First-principles data

Task: estimate the r2SCANh result for rhombohedral SrCaRuCuO<sub>6</sub> [No. 146] (remark: doubtful).
Answer: net magnetization 0.10 Bohr magnetons per atom